bare Ru(0001), reaction Ru(tmm)(CO)3 → C7H5O3Ru* + H* (by C-H scission; Ru(tmm)(CO)3 = tricarbonyl(trimethylenemethane)ruthenium) at a full inhibitor layer of hexafluoroacetylacetone (enol) (bound by Hhfac → C5HO2F6* + ½ H2; 2.5 per nm²), less one molecule per cell,, 1.57 nm² cell by r2SCAN+rVV10 (remark: the inhibitors move aside, over an unknown barrier) → d(C–Ru) of the reacting pair at the TS 2.07 Å